Computed values

| Crystal | Symmetry | Case | Method | Result |
|---|---|---|---|---|
| graphite (C) | P63/mmc | sheet, 5 layers | rev-vdW-DF2 | mean distance to the closest neighbouring atom 1.423 Å; thickness excluding van der Waals radii 13.31 Å; mean interlayer spacing ⟨d⟩ 3.328 Å |
| KHg2 | - | (110) film, about 11 Å thick, with Zn for the outermost Hg | GGA-PBEsol | mean distance to the closest neighbouring atom 3.030 Å; thickness excluding van der Waals radii 9.236 Å; distance from a substituted site to the nearest host atom in the film 2.687 Å |
| low quartz (SiO$_{2}$) | - | (0001) surface, 9.1-Å-thick slab | r²SCAN | mean distance to the closest neighbouring atom 1.584 Å; film thickness (nucleus to nucleus) 8.216 Å; minimum interatomic distance 1.513 Å |
| W4Mo | R-3m | (0001) surface, 4.6 Å film | GGA-PBEsol | mean distance to the closest neighbouring atom 2.479 Å; film thickness (nucleus to nucleus) 3.156 Å; minimum interatomic distance 2.422 Å |
| HfSnO4 | Cmmm | (010) surface, 3.4 Å film | GGA-PBEsol | mean distance to the closest neighbouring atom 2.036 Å; film thickness (nucleus to nucleus) 2.597 Å; minimum interatomic distance 2.013 Å |
| Pd$_{3}$P$_{2}$S$_{8}$ | P$\bar{3}$m1, trigonal | 2D sheet, layer number N = 1 | r2SCAN+D3(BJ) | mean distance to the closest neighbouring atom 2.098 Å; thickness excluding van der Waals radii 8.660 Å; a-axis lattice constant 6.824 Å |
| (010) In$_{4}$Sn surface | C2/m, monoclinic | 7.1-Å-thick slab | GGA-PBE | mean distance to the closest neighbouring atom 3.231 Å; film thickness (nucleus to nucleus) 5.315 Å; minimum interatomic distance 3.164 Å |
| (100) SrPd$_{2}$As$_{2}$ surface | P4/nmm, tetragonal | 9.0-Å-thick slab | GGA-PBE | mean distance to the closest neighbouring atom 2.655 Å; film thickness (nucleus to nucleus) 7.161 Å; minimum interatomic distance 2.481 Å |
| (11$\bar{2}$0) MgCdZn$_{2}$O$_{4}$ surface | P3m1, trigonal | 8.2-Å-thick slab | DFT-LDA | mean distance to the closest neighbouring atom 1.933 Å; film thickness (nucleus to nucleus) 7.225 Å; minimum interatomic distance 1.831 Å |
| HfZrO4 | Pc | (010) surface, 15.1 Å film | GGA-PBEsol | mean distance to the closest neighbouring atom 2.060 Å; film thickness (nucleus to nucleus) 14.30 Å; minimum interatomic distance 1.948 Å |
| (110) MnFePtCo surface | P4mm, tetragonal | 8.0-Å-thick slab | GGA-PBEsol | mean distance to the closest neighbouring atom 2.449 Å; film thickness (nucleus to nucleus) 6.297 Å; minimum interatomic distance 2.320 Å |
| (100) La$_{2}$Ni$_{2}$Ga$_{3}$Al surface | Cmmm, orthorhombic | 10.6-Å-thick slab | GGA-PBE | mean distance to the closest neighbouring atom 2.608 Å; film thickness (nucleus to nucleus) 8.735 Å; minimum interatomic distance 2.363 Å |